DFT results

N on O's site near the interface of amorphous SiO2 on amorphous InGaZnO4, 1.3 Å into the amorphous InGaZnO4 from interface 1, at a site bonded to 1 Ga + 2 In by DFT-r2SCAN (remark: one site in one model; includes a wider rearrangement of the stack; not converged with the cell's size; an unsure charge correction; the same calculation in HSE06 missed its lab check) -> defect effective U parameter centered on charge state +3 -0.73 eV
single palladium adatom at a close-packed step of Mo(110) by RPBE -> step attachment energy at the ascending step edge, relative to the terrace (negative if bound to the step) -0.259 eV